Simulation summary

| Formula | Space group | System | Theory | Result | measured |
|---|---|---|---|---|---|
| KBi$_5$Nb$_4$O$_{18}$ | Cm, monoclinic | - | DFT (r2SCAN) | net magnetic moment μ 0.0 μ_B/atom | - |
| Pd$_2$CuH$_2$(103) surface | I4/mmm, tetragonal | - | RPBE | DFT-RPBE adsorption energy E$_{ads}$ of H -0.18 eV | - |
| Ti$_7$Rh | Im-3m, cubic | - | DFT (r2SCAN) | ρ 5.52 g/cc; energy above the convex hull of competing phases 68 meV/atom; E$_{coh}$ 4.96 eV per atom; DOS at E$_F$ 0.91 per eV per atom | - |
| Zr$_4$Ti$_3$ | P6$_3$/m, hexagonal | - | DFT (r2SCAN) | E$_f$ 0.0 eV per atom | - |
| BaAuSn$_3$ | I4mm, tetragonal | neutral vacancy on the Sn sublattice (V$_{Sn}$) | DFT (LDA) | M$_{tot}$(with vacancy) − M$_{tot}$(pristine) 0.00 μB | - |
| WRu$_3$(0001) surface | P6$_3$/mmc, hexagonal | - | the study of adsorption in the RPA (on RPBE's orbitals and structures) | RPA energy of CO bound to a single surface atom minus that at its lowest-energy other site -0.03 eV | - |
| ThCo2Al5 | Immm | - | DFT (r2SCAN) | cell volume per atom 16 Å³ per atom | - |
| Bi$_2$Ge$_2$Se$_5$ | P-3m1, trigonal | orbitals: Bi Ge Se | r2SCAN+rVV10 | Se p contribution to the monolayer conduction band minimum 3 % | - |
| dirubidium trimolybdate | C2/c, monoclinic | - | DFT (r2SCAN) | cell volume per atom 18 Å³ per atom | - |
| Ba$_2$CdS$_3$ | Pnma, orthorhombic | - | r2SCAN+rVV10, averaged at 300 K | average hole effective mass 1.43 m_e | - |
| BaGa$_2$As$_2$(121) surface | P2$_1$/c, monoclinic | - | band alignment in G0W0 (on r2SCAN's bands) | G₀W₀ ionisation potential (IP) 4.56 eV; E$_{vac}$ − E$_{CBM}$ (G_0W_0) 2.69 eV | - |
| Cu2ZnSiSeS3 | Cm | - | DFT (r2SCAN) | cell volume per atom 19 Å³ per atom | - |
| Sr$_2$CuGeSi$_2$(110) surface | Fmmm, orthorhombic | - | DFT-PBEsol | vacuum work function 3.4 eV | - |
| Al2Ge2O7 | C2/c | interstitial Cl | r2SCAN, against HSE06's band edges | donor ionization energy 3.24 eV; acceptor transition level relative to the valence band maximum 2.38 eV; trap depth of the deepest defect level, relative to the nearest band edge 2.38 eV | - |
| Mg$_2$HgSe$_3$ | Cc, monoclinic | Ge-for-Se substitution (Ge$_{Se}$) | r2SCAN+rVV10, against HSE06's band edges | donor ionization energy 1.12 eV; acceptor transition level relative to the valence band maximum 1.53 eV; trap depth of the deepest defect level, relative to the nearest band edge 1.08 eV | - |
| potassium calcium bromide | Cmcm, orthorhombic | - | hybrid DFT (HSE06) | calculated E$_{gap}$ 5.7 eV | - |
| Pr3InO | Pm-3m | - | DFT (r2SCAN) | modulus of elasticity in shear 45 GPa; elastic modulus (E) 113 GPa | - |
| ordered Mg$_{0.75}$Hg$_{0.25}$Te | P-43m, cubic | - | hybrid DFT (HSE06) | calculated E$_{gap}$ 1.9 eV | - |
| perovskite calcium tantalum oxynitride | - | - | DFT (r2SCAN) | net magnetic moment μ 0.0 μ_B/atom | - |
| potassium molybdate(VI) | C2/m, monoclinic | - | hybrid DFT (HSE06) | calculated smallest direct gap 6.02 eV | - |
| MnCo3Ga4 | P4/mmm | - | DFT (r2SCAN) | modulus of elasticity in shear 73 GPa; elastic modulus (E) 187 GPa | - |
| Pd6Al5 | Immm | interstitial F | DFT (r2SCAN) | volume occupied by a single inserted F atom 7.6 Å3; F-induced change in net cell magnetic moment (one atom added) 0.00 μB | - |
| distrontium titanate | Pbam, orthorhombic | - | DFT (r2SCAN) | ρ 4.94 g/cc; energy above the convex hull of competing phases 153 meV/atom; E$_{coh}$ 5.99 eV per atom | Sr2TiO4 (I4/mmm): density 4.7 g/cm³ |
| CaHfTeO6 | P312 | (0001) surface, on: cation | DFT (r2SCAN) | cation-site H$_2$O adsorption energy -1.17 eV; cation-site NH$_3$ adsorption energy -1.09 eV; adsorption energy difference (H$_2$O minus NH$_3$) at a metal or metalloid cation site -0.08 eV | - |